With TASK, we obtain for oxygen vacancy near the a-Al₂O₃/a-SiO₂ interface (4.1 Å from interface 2 in a-Al₂O₃, coordinated by 3 Al) (remark: one site in one model; a metastable level in HSE06; includes a wider rearrangement of the stack; the carrier is trapped on other atoms nearby; not converged with the cell's size; an unsure charge correction; a lower structure may be missing; the same calculation in HSE06 missed its lab check) a thermodynamic transition level ε(+2/+1) relative to the valence band maximum of amorphous Al₂O₃ of 3.30 eV.